DFT results

We ran G0W0@r2SCAN, before the exciton on cubic AlLiKRbF6 (F-43m) and found that its calculated fundamental gap from G0W0 without electron–hole interaction is 12.80 eV.
When CaCO3 (P212121) is calculated with G0W0@r2SCAN, before the exciton, the calculated fundamental gap from G0W0 without electron–hole interaction is 8.81 eV.
We ran G0W0@r2SCAN, before the exciton on TiP2O7 (Pa-3) and found that its calculated fundamental gap from G0W0 without electron–hole interaction is 5.48 eV.
When hexagonal BeLiKF4 (P6_3) is calculated with G0W0@r2SCAN, before the exciton, the calculated fundamental gap from G0W0 without electron–hole interaction is 12.17 eV.
When CsAcO2 (R-3m) is calculated with G0W0@r2SCAN, before the exciton, the calculated fundamental gap from G0W0 without electron–hole interaction is 4.40 eV.
We ran G0W0@r2SCAN, before the exciton on monoclinic NbSr7Si2N9 (P2_1/m) and found that its calculated fundamental gap from G0W0 without electron–hole interaction is 3.06 eV.
We ran G0W0@r2SCAN, before the exciton on tetragonal Ba3SiO3 (I-42m) and found that its calculated fundamental gap from G0W0 without electron–hole interaction is 1.45 eV.
When tetragonal TaNa3S4 (P-42_1c) is calculated with G0W0@r2SCAN, before the exciton, the calculated fundamental gap from G0W0 without electron–hole interaction is 3.88 eV.
We ran G0W0@r2SCAN, before the exciton on ilmenite BiNaO3 (R-3) and found that its calculated fundamental gap from G0W0 without electron–hole interaction is 3.03 eV.
We ran G0W0@r2SCAN, before the exciton on KCdBr3 (R-3) and found that its calculated fundamental gap from G0W0 without electron–hole interaction is 5.43 eV.
We ran G0W0@r2SCAN, before the exciton on tetragonal Ca3Cs3H2Cl7 (P4/mmm) and found that its calculated fundamental gap from G0W0 without electron–hole interaction is 7.21 eV.
When cubic AlMgKF6 (F-43m) is calculated with G0W0@r2SCAN, before the exciton, the calculated fundamental gap from G0W0 without electron–hole interaction is 12.84 eV.
We ran G0W0@r2SCAN, before the exciton on Ba5Nb4O15 (P-3m1) and found that its calculated fundamental gap from G0W0 without electron–hole interaction is 4.50 eV.
We ran G0W0@r2SCAN, before the exciton on cubic Cs2GeCl6 (Fm-3m) and found that its calculated fundamental gap from G0W0 without electron–hole interaction is 5.02 eV.
When monoclinic Tl3BSe3 (P2_1/m) is calculated with G0W0@r2SCAN, before the exciton, the calculated fundamental gap from G0W0 without electron–hole interaction is 1.95 eV.
When LiZn2AlS4 (I-42m) is calculated with G0W0@r2SCAN, before the exciton, the calculated fundamental gap from G0W0 without electron–hole interaction is 4.75 eV.
When LiBeBO3 (Cc) is calculated with G0W0@r2SCAN, before the exciton, the calculated fundamental gap from G0W0 without electron–hole interaction is 11.34 eV.
We ran G0W0@r2SCAN, before the exciton on orthorhombic BeCO3 (Ama2) and found that its calculated fundamental gap from G0W0 without electron–hole interaction is 10.29 eV.
When triclinic Sc4S6O23 (P1) is calculated with G0W0@r2SCAN, before the exciton, the calculated fundamental gap from G0W0 without electron–hole interaction is 7.48 eV.
We ran G0W0@r2SCAN, before the exciton on rhombohedral Ba3BO3P (R3m) and found that its calculated fundamental gap from G0W0 without electron–hole interaction is 2.65 eV.
When orthorhombic BPO4 (C222_1) is calculated with G0W0@r2SCAN, before the exciton, the calculated fundamental gap from G0W0 without electron–hole interaction is 10.74 eV.
When triclinic Al3AgS5 (P1) is calculated with G0W0@r2SCAN, before the exciton, the calculated fundamental gap from G0W0 without electron–hole interaction is 4.17 eV.
We ran G0W0@r2SCAN, before the exciton on wurtzite ZnSe (P6_3mc) and found that its calculated fundamental gap from G0W0 without electron–hole interaction is 2.77 eV.
We ran G0W0@r2SCAN, before the exciton on trigonal SnHf2Ba3O9 (P-3m1) and found that its calculated fundamental gap from G0W0 without electron–hole interaction is 6.55 eV.